Simulation summary

Within HSE06, CsFePO4·6H2O (#1) is found to have a computed minimum direct energy gap of 3.91 eV.
Hf2Ni3Cu4 (#12) was studied in r2SCAN, where its mean atomic volume equals 13 Å³ per atom.
Ti2W2Mn (#139) was studied in r2SCAN, where its CIELAB lightness equals 78, its color coordinate a* equals 0.00, its CIE b* equals 2 and its C*_ab equals 2.
Within r2SCAN+rVV10, KNaTlCl3 (#11) is found to have a distance to the convex hull of 98 meV/atom, an E_coh of 3.18 eV/atom, a density ρ of 3.26 g cm⁻³ and an E_form (SOC) of -1.758 eV/atom.
MnNb3Se8 (#187) was studied in r2SCAN+rVV10, where its magnetization equals 0.11 T and its Fermi-level spin polarization equals -70 %.
VO(OH)2 (C2/c) was studied in r2SCAN+U+rVV10, where its effective hole mass along a direction tilted 2° from the c axis equals 4.0 m_e, its m* of holes at 2° from the normal to (100) equals 17 m_e and its hole effective mass along b equals 26 m_e.
Within r2SCAN, VNi2Al3 (P4/mmm) is found to have a logarithmic derivative of the magnetic moment with respect to volume of 4.24 and a bulk modulus under hydrostatic loading of 141 GPa.
Within r2SCAN, Hf4ZnIn2 (#65) is found to have a wavelength of the reflectance dip of 650 nm and a R at the reflectance dip of 53 %.
Within r2SCAN, Fe3Al4 (#139) is found to have a mean atomic volume of 13 Å³ per atom.
Ba2Cu2PaS5 (#12) was studied in HSE06, where its computed VBM–CBM gap equals 1.2 eV.
Within r2SCAN, GaSbS3 (P21/c) is found to have a r2SCAN-calculated gap in the absence of spin-orbit effects of 2.16 eV.
Within r2SCAN, Cs2ZnRu(CN)6 (#225) is found to have a density-of-states mass of conduction electrons of 11 m_e, an effective density of states in the conduction band at 300 K of 9e+20 per cm³, an energy of the next conduction band above the lowest one of 0.00 eV, an effective hole mass of 2.4 m_e, a hole density-of-states effective mass of 10 m_e and a N_v at 300 K of 8.5e+20 per cm³.
Zr2CoPd (#12) was studied in r2SCAN, where its D(E_F) equals 0.51 per eV per atom.
Within r2SCAN, Sc5Ni2Au (#140) is found to have a nearest-neighbour spacing d(Ni–Ni) of 2.60 Å, a first-neighbor distance r(Sc–Ni) of 2.66 Å and a first-neighbor distance r(Sc–Au) of 2.99 Å.
La4SiBiSe2 (P2/m) was studied in r2SCAN+rVV10, where its G equals 36.0 GPa, its Young's modulus E equals 90.8 GPa, its Poisson's ratio equals 0.26, its density ρ equals 6.38 g cm⁻³, its bulk modulus under hydrostatic loading equals 63.1 GPa and its elastic anisotropy index Aᵁ equals 1.3.
Within r2SCAN, Y2CoNi3Si4 (P-4m2) is found to have a G of 82.3 GPa, a Young's modulus E of 208 GPa, a Poisson's ratio of 0.26, a density ρ of 5.96 g cm⁻³, a bulk modulus under hydrostatic loading of 147 GPa and an elastic anisotropy index Aᵁ of 0.31.